Computed values

Calculations on TlRb3F6 [P21/c] with r²SCAN yield a ΔHf of -2.6 eV atom⁻¹.
When K2SO4 (II, Pnma) is measured, the formation enthalpy is -342.66 kcal/mol (298 K). With r²SCAN, we obtain for K2SO4 [Fddd] a ΔHf of -2.0 eV atom⁻¹.
With r²SCAN, we obtain for Tl2HgPd3 [P6/mmm] a ΔHf of -0.2 eV atom⁻¹.
Calculations on NaPdSn [Pnma] with r²SCAN yield a ΔHf of -0.4 eV atom⁻¹.
With r²SCAN, we obtain for Al2TeO6 [P42/mnm] a ΔHf of -2.4 eV atom⁻¹.
Calculations on Mo2PbS4 [R-3m] with r²SCAN yield a ΔHf of -0.8 eV atom⁻¹.
Calculations on In4Pt4Mg [R-3m] with GGA-PBE yield a ΔHf of -0.5 eV atom⁻¹.
Calculations on Ca4GeS5 [I4/mmm] with HSE yield a ΔHf of -1.9 eV atom⁻¹.